r2SCAN+U predicts that CaLaMnNbO6 [Pc] has a TN of 6.9 K, a magnetic transition temperature (MFA) of 10 K, a Weiss constant θ of -22 K, a magnon band width of 1.4 meV, a maximum magnon velocity v_max of 0.96 km s⁻¹ and a minimum magnon velocity v_min of 0.55 km s⁻¹.
r2SCAN predicts that La₄Sn₂C [I4/mmm] has an interband contribution to ε2 at 0.5 eV of 28, an interband contribution to ε2 at 0.75 eV of 22, an interband contribution to ε2 at 1 eV of 19, an interband contribution to ε2 at 1.25 eV of 19, an interband contribution to ε2 at 1.5 eV of 17 and an interband contribution to ε2 at 2 eV of 13.